Calculated properties

Calculations on the WMoGe2Si2 (110) surface [C2/m] (12.2 Å film) with GGA-PBE yield a nearest-neighbor distance averaged over all atoms of 2.604 Å, a film thickness t from the outermost nuclear positions of 11.18 Å and a minimum nearest-neighbour distance of 2.534 Å. With rVV10, we obtain for a sheet of ThTe2I2 [C2/m] (1 layer) an electron affinity (EA) of 4.24 eV.